Calculated properties

Calculations on Ge_{i} (q = 0) in BaGaGeH (P3m1, trigonal) (36-atom cell, chemical potentials of the pure elements) with PET-OMAD-S (machine-learned potential) yield a formation enthalpy of 2.78 eV.
With hybrid DFT (HSE06), we obtain for the (11-20) Zn5Se3Te2 surface (R3m, rhombohedral) (4.1 Å thick) a CBM depth below vacuum of 2.89 eV.
Calculations on a two-dimensional (2D) nanosheet of InSbSe (Pm, monoclinic) (2L) with r²SCAN+D3(BJ) yield a CBM effective mass of 0.27 m_0.
With hybrid DFT (HSE06), we obtain for GdPtSi (I41md) a calculated E_g of 0.00 eV.
With DFT-LDA, we obtain for a neutral Cu vacancy in Cu2SiSe4 (I-42m) (35-atom cell) an electronic DOS in a window of about ±0.4 eV centered on the Fermi energy of 0.725 states/eV per atom.
Calculations on Sr2GeO4 (I4/mmm, tetragonal) with DFT (r2SCAN) yield a CBM effective mass of 0.41 m_0.
Calculations on TiSbSe4 (C2/m, monoclinic) with SevenNet-0 (machine-learned potential) (remark: doubtful: it includes the strain energy of another functional's geometry) yield a ΔE_f of -0.68 eV atom⁻¹.
With r²SCAN+SOC, we obtain for W substituting for Pd (4-fold site) in Pd2Si (P31m) (1 in 18) a ΔE_sub of 3.10 eV.
With hybrid DFT (HSE06), we obtain for the (110) surface of Mg3Y2Sc (P4/mmm) (7.8 Å film) a calculated E_g of 0.00 eV.
With hybrid DFT (HSE06), we obtain for Ti3MoZn2 (Cmmm) an electronic DOS in a window of about ±0.4 eV centered on the Fermi energy of 0.668 states/eV per atom.
With DFT (r2SCAN), we obtain for the (11-20) Ti2GaC surface (R-3m, rhombohedral) (6.1 Å thick) an electronic DOS in a window of about ±0.2 eV centered on the Fermi energy of 0.740 states/eV per atom.
With r²SCAN+D3(BJ)-ATM, we obtain for the (100) double perovskite Sr2CuOsO6 surface (5.3 Å thick) a CBM depth below vacuum of 3.91 eV.
With HSEsol, we obtain for the (0001) surface of Ir2Rh (P-3m1) (13.2 Å film) an electronic DOS in a window of about ±0.2 eV centered on the Fermi energy of 0.872 states/eV per atom.
With hybrid DFT (HSE06), we obtain for the (100) Mg5Se4Te surface (I-4m2, tetragonal) (8.6 Å thick) a calculated E_g of 2.94 eV.
Calculations on the (11-20) Pb2Cd2SnSe5 surface (R-3m, rhombohedral) (8.4 Å thick) with SCAN yield a CBM depth below vacuum of 3.76 eV.
With DFT (r2SCAN), we obtain for the (11-20) YPt2Ga surface (P6_3/mmc, hexagonal) (10.8 Å thick) an electronic DOS in a window of about ±0.2 eV centered on the Fermi energy of 0.445 states/eV per atom.